Simulation summary

With PBE, we obtain for MgAlSi (P4/nmm) (on the lattice of NaAlSi) a density of states within about 0.2 eV of the Fermi level of 0.380 states/eV per atom.
Calculations on SbAs (#160) with r2SCAN+rVV10 yield a density of states within about 0.2 eV of the Fermi level of 0.075 states/eV per atom.